Calculated properties

formula & symmetry & system & method & result \\
\hline
CaCI & C2/m & - & hybrid DFT (HSE06) & computed least direct gap 3.90 eV \\
Ta3O & R-3c & (01-12) surface & DFT (r2SCAN) & surface energy 1.9 J/m2 \\